DFT results

When Rh1 V4 (C2/m) is calculated with DFT (r2SCAN), the shortest distance between two atoms is 2.478 Å.

We ran hybrid DFT (HSE06) on Ca1 Cd2 Cs2 S4 (C2/m) and found that its shortest distance between two atoms is 2.469 Å.

We ran DFT (r2SCAN) on As3 B5 Sb2 (C2) and found that its shortest distance between two atoms is 2.074 Å.

When Cd1 Mg5 S6 (C2/m) is calculated with hybrid DFT (HSE06), the shortest distance between two atoms is 2.559 Å.